Relaxed structures from a DFT study of the reaction O-Zr(NEtMe)3* + O3 → O-Zr(NEtMe)2(NMeCHMe-OOOH)* (oxidant's insertion; following O-H* + Zr(NEtMe)4 → O-Zr(NEtMe)3* + HNEtMe; the grafted Zr is bonded to one O and one OH of the surface) on α-cristobalite SiO2(101) with 4.9 single silanols per nm²

They can include metastable forms and reference structures, such as a clean host or a free molecule. Learned potentials proposed many of the starting structures, and made any amorphous part.

A slab (C9H39N3O67Si32Zr), relaxed in r2SCAN+rVV10 with the first 40 atoms held:
151
Lattice="12.8567 0 0 -2.0524 12.6918 0 0 0 27.5" pbc="T T F"
H 7.08 2.814 6
H 3.353 5.987 6
H -0.375 9.16 6
H 8.755 12.333 6
H 1.73 0.184 6.474
H 10.859 3.357 6.474
H 7.132 6.53 6.474
H 3.405 9.703 6.474
O 5.86 1.102 7.332
O 2.133 4.275 7.332
O 11.262 7.448 7.332
O 7.535 10.621 7.332
Si 6.589 2.542 7.355
Si 2.862 5.715 7.355
Si -0.866 8.888 7.355
Si 8.264 12.061 7.355
Si 2.254 0.295 7.843
O 9.267 0.518 7.773
Si 11.383 3.467 7.843
O 5.539 3.691 7.773
Si 7.656 6.64 7.843
O 1.812 6.864 7.773
Si 3.929 9.813 7.843
O 10.941 10.037 7.773
O 0 2.816 7.898
O 9.129 5.989 7.898
O 5.402 9.162 7.898
O 1.675 12.335 7.898
Si 5.232 0.017 8.345
O 2.383 1.84 8.29
Si 1.505 3.19 8.345
O 11.512 5.013 8.29
Si 10.634 6.363 8.345
O 7.785 8.186 8.29
Si 6.907 9.536 8.345
O 4.058 11.358 8.29
O 7.806 2.577 8.414
O 4.078 5.75 8.414
O 0.351 8.923 8.414
O 9.481 12.096 8.414
Si 9.108 1.721 8.853
O 10.406 2.679 8.863
Si 5.377 4.89 8.853
O 6.678 5.848 8.863
Si 1.651 8.065 8.85
O 2.953 9.02 8.863
Si 10.786 11.239 8.854
O -0.777 12.202 8.861
O 5.215 0.67 9.816
O 1.512 3.853 9.812
O 10.643 7.008 9.824
O 6.903 10.167 9.831
O 5.19 4.298 10.345
O 1.461 7.479 10.343
O 8.944 1.154 10.36
O 10.645 10.658 10.355
O 0.024 2.236 11.247
Si 0.824 3.646 11.249
O 9.119 5.406 11.245
Si 4.52 0.498 11.26
Si 9.937 6.804 11.255
O 5.389 8.598 11.312
Si 6.211 9.99 11.274
O 1.67 11.786 11.307
O 3.542 1.742 11.561
O -0.193 4.869 11.553
O 8.939 8.036 11.564
O 5.226 11.239 11.561
Si 9.395 1.413 11.896
Si 5.626 4.557 11.884
Si 1.9 7.748 11.879
Si 11.082 10.912 11.898
O 10.856 0.82 12.22
O 9.487 2.987 12.235
O 7.092 3.952 12.188
O 5.748 6.138 12.18
O 3.352 7.114 12.191
O 2.028 9.318 12.197
O -1.688 12.489 12.226
O -0.32 10.325 12.262
O 5.718 0.536 12.352
Si 12.418 1.183 12.397
O 1.969 3.686 12.382
Si 8.638 4.351 12.384
O 11.081 6.809 12.404
Si 4.904 7.494 12.402
O 7.375 10.009 12.401
Si 1.249 10.717 12.466
Si -0.429 5.967 12.72
Si 8.71 9.15 12.72
Si 4.981 12.37 12.69
O 8.322 0.642 12.838
Si 3.286 2.813 12.762
O 0.815 6.995 12.825
O 9.972 10.152 12.804
O 4.56 3.82 12.85
O -0.137 1.84 13.858
O 8.89 5.021 13.851
O 5.133 8.056 13.911
O 1.648 11.303 13.899
H 0.799 1.836 14.124
O 2.906 2.083 14.14
O -0.736 5.219 14.139
O 8.387 8.417 14.141
O 4.628 11.663 14.126
H 9.803 4.985 14.168
H 6.052 8.185 14.179
H -0.354 4.342 14.267
H 8.756 7.538 14.282
H 5.349 11.514 14.749
H 6.362 1.38 14.817
H 3.581 1.642 14.792
H 1.351 8.943 14.767
H 2.631 7.72 14.91
H -0.973 9.886 14.965
H -0.313 12.268 14.999
H 5.577 2.899 15.219
H 10.462 10.91 15.162
C 2.018 8.443 15.467
C 5.806 1.896 15.596
C -1.473 10.581 15.642
Zr 2.476 11.669 15.728
N 4.592 1.156 15.948
C -0.577 11.778 15.938
H 0.518 7.007 16.002
N 2.908 9.428 16.041
H 2.933 3.427 16.207
H 6.469 2.003 16.465
C 1.184 7.703 16.514
H 11.109 10.041 16.549
O 4.585 11.828 16.541
H -1.138 12.517 16.531
H 4.14 7.823 16.62
N 0.645 11.434 16.667
H 4.825 9.462 16.845
H 4.49 3.865 16.922
C 3.918 8.858 16.89
C 3.608 3.235 17.041
C 3.971 1.754 17.146
H 0.582 8.412 17.083
H 1.808 7.133 17.203
H 3.07 1.179 17.372
H 3.574 8.88 17.933
O 4.308 11.854 17.874
H 4.651 1.624 17.999
H 3.11 3.54 17.964
O 2.99 11.682 18.013
H -0.543 10.517 18.149
C 0.349 11.144 18.058
H 1.174 10.629 18.544
H 0.152 12.068 18.623

A slab (C9H39N3O67Si32Zr), relaxed in r2SCAN+rVV10 with the first 40 atoms held:
151
Lattice="12.8567 0 0 -2.0524 12.6918 0 0 0 27.5" pbc="T T F"
H 7.08 2.814 6
H 3.353 5.987 6
H -0.375 9.16 6
H 8.755 12.333 6
H 1.73 0.184 6.474
H 10.859 3.357 6.474
H 7.132 6.53 6.474
H 3.405 9.703 6.474
O 5.86 1.102 7.332
O 2.133 4.275 7.332
O 11.262 7.448 7.332
O 7.535 10.621 7.332
Si 6.589 2.542 7.355
Si 2.862 5.715 7.355
Si -0.866 8.888 7.355
Si 8.264 12.061 7.355
Si 2.254 0.295 7.843
O 9.267 0.518 7.773
Si 11.383 3.467 7.843
O 5.539 3.691 7.773
Si 7.656 6.64 7.843
O 1.812 6.864 7.773
Si 3.929 9.813 7.843
O 10.941 10.037 7.773
O 0 2.816 7.898
O 9.129 5.989 7.898
O 5.402 9.162 7.898
O 1.675 12.335 7.898
Si 5.232 0.017 8.345
O 2.383 1.84 8.29
Si 1.505 3.19 8.345
O 11.512 5.013 8.29
Si 10.634 6.363 8.345
O 7.785 8.186 8.29
Si 6.907 9.536 8.345
O 4.058 11.358 8.29
O 7.806 2.577 8.414
O 4.078 5.75 8.414
O 0.351 8.923 8.414
O 9.481 12.096 8.414
Si 9.108 1.721 8.853
O 10.406 2.679 8.863
Si 5.377 4.889 8.852
O 6.678 5.848 8.863
Si 1.652 8.064 8.851
O 2.952 9.022 8.863
Si 10.785 11.239 8.854
O -0.776 12.2 8.861
O 5.21 0.663 9.821
O 1.511 3.867 9.803
O 10.646 7.009 9.824
O 6.905 10.179 9.826
O 5.191 4.287 10.341
O 1.472 7.474 10.344
O 8.946 1.155 10.362
O 10.636 10.662 10.357
O 0.031 2.25 11.24
Si 0.822 3.664 11.238
Si 4.526 0.5 11.273
O 9.118 5.423 11.256
Si 9.945 6.816 11.258
O 5.395 8.606 11.292
Si 6.212 10.001 11.268
O 1.666 11.794 11.333
O -0.2 4.881 11.543
O 3.552 1.748 11.577
O 8.957 8.059 11.562
O 5.226 11.246 11.564
Si 9.399 1.418 11.897
Si 5.631 4.556 11.876
Si 1.91 7.748 11.879
Si 11.077 10.926 11.897
O 5.759 6.141 12.146
O 10.864 0.832 12.22
O 9.49 2.995 12.228
O 7.096 3.953 12.186
O 3.368 7.129 12.201
O 2.022 9.32 12.189
O -1.679 12.504 12.214
O -0.331 10.324 12.257
O 5.726 0.533 12.362
Si 12.426 1.198 12.391
O 1.977 3.721 12.36
Si 8.64 4.357 12.386
O 11.089 6.823 12.407
Si 4.926 7.5 12.385
O 7.376 10.018 12.395
Si 1.237 10.71 12.472
Si -0.425 5.972 12.719
Si 8.714 9.169 12.717
Si 4.99 12.368 12.705
O 8.33 0.647 12.843
Si 3.28 2.837 12.757
O 0.827 6.992 12.827
O 9.966 10.184 12.819
O 4.562 3.833 12.852
O -0.121 1.859 13.848
O 8.889 5.018 13.857
O 5.196 8.053 13.89
O 1.615 11.265 13.924
H 0.822 1.879 14.095
O 2.853 2.136 14.137
O -0.731 5.216 14.132
H 6.121 8.192 14.134
O 8.385 8.43 14.135
O 4.652 11.652 14.139
H 9.802 4.982 14.174
H -0.36 4.333 14.251
H 8.769 7.559 14.284
H 6.187 1.276 14.84
H 3.471 1.595 14.76
H 3.006 7.773 14.799
H 1.556 8.79 14.764
H -0.612 9.144 14.824
H 5.355 11.576 14.793
H -0.547 11.594 15.07
H 10.63 9.734 15.201
H 5.4 2.8 15.258
C 2.294 8.332 15.419
C 5.631 1.79 15.62
C -1.219 9.621 15.597
H 0.986 6.676 15.788
Zr 2.389 11.571 15.78
N 4.398 1.074 15.963
C -0.656 10.989 15.973
N 3.036 9.387 16.076
C 1.599 7.362 16.374
H 1.709 1.306 16.488
H 6.288 1.889 16.493
H -1.272 8.951 16.456
H 4.477 7.966 16.62
H -1.379 11.513 16.616
O 4.459 11.878 16.587
H 3.679 2.901 16.663
N 0.625 10.946 16.684
C 3.733 1.86 17.013
H 2.313 6.775 16.951
C 4.036 8.898 16.984
H 0.949 7.901 17.063
H 4.808 9.65 17.134
C 2.339 1.394 17.376
H 2.36 0.431 17.88
H 4.369 1.872 17.91
O 4.152 12.038 17.912
H 1.875 2.12 18.046
H 3.581 8.69 17.963
C 0.432 10.486 18.047
H -0.199 9.592 18.078
O 2.842 11.8 18.051
H 1.378 10.251 18.528
H -0.076 11.249 18.654

A slab (C9H39N3O67Si32Zr), relaxed in r2SCAN+rVV10 with the first 40 atoms held:
151
Lattice="12.8567 0 0 -2.0524 12.6918 0 0 0 27.5" pbc="T T F"
H 7.08 2.814 6
H 3.353 5.987 6
H -0.375 9.16 6
H 8.755 12.333 6
H 1.73 0.184 6.474
H 10.859 3.357 6.474
H 7.132 6.53 6.474
H 3.405 9.703 6.474
O 5.86 1.102 7.332
O 2.133 4.275 7.332
O 11.262 7.448 7.332
O 7.535 10.621 7.332
Si 6.589 2.542 7.355
Si 2.862 5.715 7.355
Si -0.866 8.888 7.355
Si 8.264 12.061 7.355
Si 2.254 0.295 7.843
O 9.267 0.518 7.773
Si 11.383 3.467 7.843
O 5.539 3.691 7.773
Si 7.656 6.64 7.843
O 1.812 6.864 7.773
Si 3.929 9.813 7.843
O 10.941 10.037 7.773
O 0 2.816 7.898
O 9.129 5.989 7.898
O 5.402 9.162 7.898
O 1.675 12.335 7.898
Si 5.232 0.017 8.345
O 2.383 1.84 8.29
Si 1.505 3.19 8.345
O 11.512 5.013 8.29
Si 10.634 6.363 8.345
O 7.785 8.186 8.29
Si 6.907 9.536 8.345
O 4.058 11.358 8.29
O 7.806 2.577 8.414
O 4.078 5.75 8.414
O 0.351 8.923 8.414
O 9.481 12.096 8.414
Si 1.652 8.065 8.85
Si 9.108 1.721 8.853
O 10.406 2.679 8.863
Si 5.376 4.89 8.853
O 6.678 5.848 8.863
O 2.952 9.022 8.863
Si 10.786 11.239 8.854
O -0.777 12.201 8.861
O 5.206 0.661 9.822
O 1.511 3.864 9.804
O 10.644 7.006 9.825
O 6.907 10.178 9.825
O 5.189 4.296 10.345
O 1.469 7.472 10.341
O 8.944 1.154 10.361
O 10.643 10.662 10.358
O 0.03 2.243 11.237
Si 0.82 3.657 11.238
Si 4.525 0.494 11.275
O 9.115 5.416 11.253
Si 9.94 6.809 11.258
O 5.392 8.597 11.279
Si 6.209 9.993 11.264
O 1.666 11.787 11.336
O -0.205 4.873 11.542
O 3.55 1.741 11.583
O 8.953 8.051 11.562
O 5.221 11.236 11.559
Si 9.395 1.413 11.898
Si 5.626 4.56 11.883
Si 1.906 7.74 11.877
Si 11.078 10.924 11.9
O 10.861 0.829 12.218
O 9.482 2.989 12.234
O 7.09 3.954 12.19
O 5.754 6.142 12.169
O 3.363 7.122 12.197
O 2.019 9.309 12.197
O -1.682 12.502 12.22
O -0.33 10.326 12.27
O 5.726 0.525 12.362
Si 12.422 1.195 12.391
O 1.972 3.714 12.362
Si 8.635 4.354 12.388
O 11.082 6.813 12.408
Si 4.918 7.505 12.385
O 7.369 10.008 12.394
Si 1.241 10.704 12.479
Si -0.431 5.964 12.718
Si 8.711 9.163 12.717
Si 4.989 12.356 12.703
O 8.328 0.635 12.841
Si 3.277 2.833 12.762
O 0.82 6.986 12.819
O 9.962 10.179 12.813
O 4.557 3.831 12.854
O -0.128 1.862 13.846
O 8.887 5.019 13.856
O 5.179 8.087 13.88
O 1.642 11.255 13.926
H 0.812 1.876 14.101
O 2.852 2.134 14.143
O -0.728 5.208 14.133
H 6.102 8.238 14.125
O 8.387 8.428 14.137
O 4.655 11.634 14.134
H -0.368 4.32 14.246
H 9.799 4.982 14.174
H 8.762 7.553 14.283
H 1.718 8.614 14.741
H 6.19 1.274 14.799
H 3.476 1.598 14.764
H 5.355 11.583 14.796
H -0.659 9.208 14.876
H -0.504 11.674 15.048
H 3.549 6.828 15.097
H 5.428 2.802 15.249
H 1.884 6.247 15.195
H 10.608 9.894 15.193
C 5.656 1.785 15.596
C -1.258 9.741 15.617
C 2.629 6.881 15.676
C 2.083 8.303 15.722
Zr 2.42 11.579 15.775
N 4.423 1.078 15.959
C -0.636 11.091 15.963
N 2.961 9.351 16.212
H 1.196 8.316 16.376
H 6.332 1.869 16.456
H -1.372 9.106 16.497
H 1.746 1.292 16.578
H 3.706 2.908 16.649
H -1.337 11.655 16.596
O 4.495 11.849 16.571
H 2.816 6.48 16.672
N 0.642 11.017 16.673
H 4.576 8.168 16.784
C 3.782 1.874 17.017
C 3.892 8.91 17.212
C 2.406 1.407 17.441
H 4.469 9.742 17.601
H 4.449 1.91 17.891
O 4.197 12.102 17.887
H 2.45 0.456 17.969
H 3.364 8.41 18.036
H 0.144 9.413 17.959
C 0.463 10.464 17.998
O 2.886 11.891 18.044
H 1.962 2.149 18.106
H -0.316 11.008 18.55
H 1.384 10.506 18.575

A slab (C9H39N3O67Si32Zr), relaxed in r2SCAN+rVV10 with the first 40 atoms held:
151
Lattice="12.8567 0 0 -2.0524 12.6918 0 0 0 27.5" pbc="T T F"
H 7.08 2.814 6
H 3.353 5.987 6
H -0.375 9.16 6
H 8.755 12.333 6
H 1.73 0.184 6.474
H 10.859 3.357 6.474
H 7.132 6.53 6.474
H 3.405 9.703 6.474
O 5.86 1.102 7.332
O 2.133 4.275 7.332
O 11.262 7.448 7.332
O 7.535 10.621 7.332
Si 6.589 2.542 7.355
Si 2.862 5.715 7.355
Si -0.866 8.888 7.355
Si 8.264 12.061 7.355
Si 2.254 0.294 7.843
O 9.266 0.518 7.774
Si 11.383 3.467 7.843
O 5.539 3.691 7.774
Si 7.656 6.64 7.843
O 1.812 6.864 7.774
Si 3.929 9.813 7.843
O 10.942 10.037 7.774
O 0 2.816 7.898
O 9.129 5.989 7.898
O 5.402 9.162 7.898
O 1.675 12.335 7.898
Si 5.232 0.017 8.345
O 2.383 1.84 8.29
Si 1.505 3.19 8.345
O 11.512 5.013 8.29
Si 10.634 6.363 8.345
O 7.785 8.186 8.29
Si 6.907 9.536 8.345
O 4.058 11.358 8.29
O 7.806 2.577 8.414
O 4.078 5.75 8.414
O 0.351 8.923 8.414
O 9.48 12.096 8.414
Si 9.1 1.718 8.846
O 10.407 2.668 8.867
Si 5.383 4.896 8.853
O 6.68 5.854 8.862
Si 1.65 8.063 8.852
O 2.952 9.02 8.863
Si 10.78 11.238 8.856
O -0.775 12.194 8.862
O 5.274 0.662 9.82
O 10.653 7.017 9.814
O 6.932 10.19 9.82
O 1.498 3.785 9.852
O 8.839 1.135 10.329
O 1.467 7.462 10.339
O 5.234 4.345 10.365
O 10.598 10.664 10.356
Si 4.552 0.45 11.24
O 5.476 8.506 11.206
O 1.687 11.745 11.203
Si 0.871 3.589 11.333
O 9.271 5.315 11.25
Si 10.013 6.757 11.266
Si 6.267 9.915 11.254
O 0.052 2.195 11.386
O 3.6 1.704 11.553
O 8.955 7.938 11.6
O 5.218 11.097 11.613
O -0.099 4.835 11.672
Si 9.387 1.311 11.84
Si 5.716 4.57 11.896
Si 1.936 7.717 11.868
Si 11.066 10.875 11.896
O 10.833 0.632 11.967
O 3.41 7.109 12.139
O -0.317 10.267 12.149
O 9.522 2.865 12.244
O 7.185 3.963 12.175
O 2.073 9.298 12.161
O 5.811 6.135 12.289
Si 1.236 10.67 12.341
O -1.698 12.431 12.298
O 5.719 0.423 12.383
Si 12.323 1.094 12.429
O 2.05 3.582 12.444
Si 8.754 4.278 12.391
O 11.176 6.828 12.374
Si 4.952 7.496 12.366
O 7.415 9.934 12.391
Si 8.744 9.07 12.739
Si 5 12.266 12.694
O 8.33 0.539 12.816
Si 3.407 2.771 12.77
O 4.661 3.797 12.839
Si -0.373 5.966 12.813
O 10.013 10.063 12.829
O 0.896 6.984 12.859
O 5.17 8.237 13.813
O 1.597 11.304 13.772
O 12.255 1.607 13.938
O 9.031 4.929 13.857
H 6.435 2.049 14.071
H 9.96 4.939 14.145
H 6.08 8.196 14.143
O 3.287 1.961 14.158
O -0.768 5.334 14.233
O 8.386 8.363 14.167
H 4.864 10.626 14.246
O 4.633 11.564 14.158
H 8.791 7.507 14.344
H -0.041 2.302 14.381
H -0.346 12.672 14.626
H -0.193 4.621 14.68
H 4.03 1.947 14.802
H 1.989 8.783 14.82
C 6.443 2.102 15.157
O 0.661 3.473 15.278
Zr 2.561 12.014 15.342
H 10.266 12.039 15.26
H 6.231 3.144 15.425
H 7.456 1.867 15.509
H -1.557 10.65 15.628
N 5.465 1.188 15.725
C -0.578 12.588 15.686
C 1.633 8.788 15.851
H 0.78 9.47 15.911
C -1.788 11.682 15.903
H 1.216 0.922 16.042
H 1.278 7.784 16.084
N 0.613 12.221 16.399
O 0.124 3.266 16.546
N 3.244 10.539 16.572
H 3.578 8.482 16.698
C 2.743 9.191 16.8
H 10.709 11.706 16.932
H 5.224 10.093 17.149
C 5.324 1.35 17.172
H 3.414 2.383 17.177
H 4.819 3.454 17.199
H 4.824 11.81 17.162
O 0.829 2.46 17.266
C 4.426 10.814 17.372
H 4.897 0.423 17.599
H 6.318 1.446 17.636
C 4.422 2.51 17.576
H 2.401 9.11 17.844
C 0.4 11.978 17.803
H -0.167 11.051 17.95
H 1.86 0.1 18.241
H 1.347 11.877 18.331
H 4.215 10.749 18.448
H 4.355 2.588 18.663

A slab (C9H39N3O64Si32Zr), relaxed in r2SCAN+rVV10 with the first 40 atoms held:
148
Lattice="12.8567 0 0 -2.0524 12.6918 0 0 0 27.5" pbc="T T F"
H 7.08 2.814 6
H 3.353 5.987 6
H -0.375 9.16 6
H 8.755 12.333 6
H 1.73 0.184 6.474
H 10.859 3.357 6.474
H 7.132 6.53 6.474
H 3.405 9.703 6.474
O 5.86 1.102 7.332
O 2.133 4.275 7.332
O 11.262 7.448 7.332
O 7.535 10.621 7.332
Si 6.589 2.542 7.355
Si 2.862 5.715 7.355
Si -0.866 8.888 7.355
Si 8.264 12.061 7.355
Si 2.254 0.294 7.843
O 9.266 0.518 7.774
Si 11.383 3.467 7.843
O 5.539 3.691 7.774
Si 7.656 6.64 7.843
O 1.812 6.864 7.774
Si 3.929 9.813 7.843
O 10.942 10.037 7.774
O 0 2.816 7.898
O 9.129 5.989 7.898
O 5.402 9.162 7.898
O 1.675 12.335 7.898
Si 5.232 0.017 8.345
O 2.383 1.84 8.29
Si 1.505 3.19 8.345
O 11.512 5.013 8.29
Si 10.634 6.363 8.345
O 7.785 8.186 8.29
Si 6.907 9.536 8.345
O 4.058 11.358 8.29
O 7.806 2.577 8.414
O 4.078 5.75 8.414
O 0.351 8.923 8.414
O 9.48 12.096 8.414
Si 9.108 1.72 8.852
O 10.407 2.677 8.864
Si 5.378 4.892 8.852
O 6.679 5.849 8.863
Si 1.651 8.063 8.851
O 2.952 9.021 8.863
Si 10.78 11.238 8.853
O -0.776 12.195 8.863
O 5.222 0.681 9.815
O 1.523 3.831 9.823
O 10.657 7.003 9.825
O 6.909 10.185 9.826
O 5.199 4.313 10.35
O 1.474 7.455 10.337
O 10.583 10.66 10.348
O 8.94 1.144 10.356
O 9.187 5.35 11.24
O 5.459 8.526 11.245
O 1.706 11.727 11.228
Si 4.539 0.451 11.258
O 0.071 2.177 11.256
Si 0.856 3.596 11.268
Si 9.98 6.762 11.262
Si 6.252 9.935 11.274
O 3.555 1.669 11.635
O -0.167 4.808 11.589
O 8.961 7.971 11.591
O 5.234 11.132 11.654
Si 9.413 1.369 11.89
Si 5.664 4.538 11.885
Si 1.936 7.706 11.87
Si 11.078 10.862 11.879
O -0.315 10.239 12.11
O 10.876 0.762 12.179
O 7.133 3.921 12.155
O 5.796 6.108 12.237
O 3.403 7.095 12.162
O 2.06 9.278 12.18
O 5.744 0.469 12.347
O 9.516 2.935 12.26
O -1.665 12.429 12.253
Si 12.435 1.125 12.394
O 2.003 3.631 12.402
Si 8.678 4.309 12.38
O 11.132 6.781 12.399
Si 4.952 7.475 12.379
O 7.42 9.957 12.393
Si 1.232 10.659 12.368
Si -0.389 5.93 12.738
Si 8.744 9.093 12.74
Si 5.004 12.315 12.725
O 8.343 0.59 12.829
Si 3.33 2.785 12.805
O 4.607 3.787 12.844
O 0.873 6.939 12.824
O 10.015 10.084 12.825
O 8.913 4.988 13.845
O 5.201 8.141 13.848
O 1.538 11.286 13.798
O -0.165 1.785 13.862
H 6.121 8.135 14.148
H 0.757 1.789 14.164
O 3.003 2.13 14.231
H 9.824 4.955 14.169
O -0.724 5.21 14.162
O 8.393 8.371 14.16
O 4.623 11.7 14.207
H 6.097 1.737 14.27
H -0.306 4.36 14.336
H 8.772 7.5 14.318
H 5.01 10.86 14.484
H 2.683 8.679 14.721
H 3.708 1.743 14.88
H -1.114 10.48 15.041
H 1.895 0.094 15.257
C 6.007 1.882 15.345
H 10.501 11.719 15.268
H 5.888 2.961 15.498
Zr 2.434 11.741 15.538
C 2.402 8.435 15.748
C -1.519 11.208 15.747
H 6.955 1.585 15.815
H 2.322 7.35 15.815
N 4.863 1.142 15.888
H 1.415 8.862 15.949
C -0.44 12.208 16.146
H 4.411 8.49 16.518
N 3.567 10.41 16.607
H 10.947 10.666 16.609
H 4.21 3.698 16.735
C 3.441 8.972 16.717
N 0.765 11.598 16.698
H 1.202 0.244 16.865
H 2.755 2.716 16.9
C 4.583 1.615 17.259
C 3.75 2.892 17.31
H 5.574 10.584 17.275
H 4.616 12.065 17.38
C 4.568 10.974 17.489
H 4.053 0.831 17.808
H 5.537 1.777 17.783
H 3.168 8.699 17.751
H -0.141 10.141 17.953
C 0.56 10.985 17.99
H 3.643 3.234 18.342
H 1.508 10.611 18.378
H 4.352 10.761 18.547
H 0.156 11.709 18.715

A slab (C9H39N3O67Si32Zr), relaxed in r2SCAN+rVV10 with the first 40 atoms held:
151
Lattice="12.8567 0 0 -2.0524 12.6918 0 0 0 27.5" pbc="T T F"
H 7.08 2.814 6
H 3.353 5.987 6
H -0.375 9.16 6
H 8.755 12.333 6
H 1.73 0.184 6.474
H 10.859 3.357 6.474
H 7.132 6.53 6.474
H 3.405 9.703 6.474
O 5.86 1.102 7.332
O 2.133 4.275 7.332
O 11.262 7.448 7.332
O 7.535 10.621 7.332
Si 6.589 2.542 7.355
Si 2.862 5.715 7.355
Si -0.866 8.888 7.355
Si 8.264 12.061 7.355
Si 2.254 0.295 7.843
O 9.267 0.518 7.773
Si 11.383 3.467 7.843
O 5.539 3.691 7.773
Si 7.656 6.64 7.843
O 1.812 6.864 7.773
Si 3.929 9.813 7.843
O 10.941 10.037 7.773
O 0 2.816 7.898
O 9.129 5.989 7.898
O 5.402 9.162 7.898
O 1.675 12.335 7.898
Si 5.232 0.017 8.345
O 2.383 1.84 8.29
Si 1.505 3.19 8.345
O 11.512 5.013 8.29
Si 10.634 6.363 8.345
O 7.785 8.186 8.29
Si 6.907 9.536 8.345
O 4.058 11.358 8.29
O 7.806 2.577 8.414
O 4.078 5.75 8.414
O 0.351 8.923 8.414
O 9.481 12.096 8.414
Si 9.098 1.72 8.84
Si 1.652 8.064 8.849
O 10.408 2.667 8.868
Si 5.38 4.892 8.852
O 6.68 5.852 8.861
O 2.953 9.022 8.864
Si 10.78 11.239 8.857
O -0.773 12.191 8.864
O 5.267 0.668 9.816
O 1.522 3.794 9.841
O 10.679 6.985 9.836
O 6.917 10.187 9.825
O 8.821 1.128 10.315
O 1.479 7.468 10.34
O 5.219 4.32 10.352
O 10.588 10.683 10.365
O 5.53 8.468 11.231
O 1.761 11.707 11.225
Si 4.578 0.441 11.251
Si 0.928 3.557 11.325
O 9.273 5.284 11.251
Si 10.047 6.706 11.29
Si 6.293 9.891 11.276
O 0.153 2.135 11.355
O 3.595 1.653 11.6
O 9.011 7.898 11.641
O -0.094 4.768 11.661
O 5.24 11.053 11.691
Si 9.421 1.293 11.803
O 10.879 0.625 11.85
Si 5.716 4.505 11.883
Si 1.973 7.699 11.864
Si 11.092 10.854 11.898
O 7.194 3.886 12.11
O 3.445 7.085 12.12
O -0.287 10.24 12.089
O 9.565 2.841 12.225
O 2.096 9.271 12.202
O 5.837 6.072 12.277
Si 1.256 10.646 12.349
O 5.78 0.447 12.357
Si 12.349 1.063 12.376
O 2.105 3.614 12.424
Si 8.747 4.225 12.363
O 11.191 6.711 12.434
Si 4.992 7.44 12.371
O 7.472 9.916 12.382
O -1.671 12.4 12.358
Si 5.039 12.279 12.712
O 8.4 0.517 12.808
Si 3.409 2.717 12.835
O 4.696 3.727 12.844
Si -0.309 5.897 12.802
O 0.933 6.937 12.835
Si 8.786 9.047 12.757
O 10.064 10.028 12.846
O 12.142 1.677 13.846
O 5.205 8.143 13.835
O 1.535 11.287 13.795
O 8.969 4.853 13.853
O 3.228 2.009 14.237
H 6.42 1.984 14.186
H 9.87 4.785 14.197
H 6.119 8.128 14.153
O 8.411 8.362 14.192
O 4.651 11.704 14.22
O -0.585 5.245 14.26
H 8.823 7.514 14.386
H 4.891 10.789 14.418
H -0.048 1.748 14.547
H 0.061 4.63 14.642
H 2.339 8.667 14.721
H 2.15 2.788 15.016
H 1.927 0.385 15.059
C 6.519 1.997 15.27
H 4.485 1.913 15.379
Zr 2.451 12.013 15.38
H 7.381 1.396 15.562
H 6.691 3.033 15.57
O 1.463 3.285 15.603
H -1.467 11.019 15.603
H 10.426 12.496 15.688
C 2.014 8.57 15.756
N 5.285 1.463 15.883
H 1.063 9.098 15.867
H 1.841 7.512 15.956
C 1.718 0.084 16.091
O 0.674 2.204 16.118
C -1.608 11.953 16.152
N 3.314 10.539 16.457
H 4.006 8.571 16.557
N 0.83 12.151 16.639
C 3.067 9.128 16.691
O 1.554 1.332 16.858
H 5.325 3.976 17.045
H 3.673 3.338 17.143
H 5.347 10.586 17.057
H 4.536 12.148 17.075
H -1.882 11.727 17.182
C 5.193 1.823 17.326
C 4.386 11.076 17.271
C 4.686 3.239 17.535
H 2.766 8.982 17.741
H 4.512 1.121 17.812
H 6.186 1.686 17.764
H 0.049 10.666 17.948
C 0.661 11.575 17.967
H 4.184 10.971 18.346
H 1.637 11.304 18.369
H 4.661 3.474 18.601
H 0.193 12.283 18.659
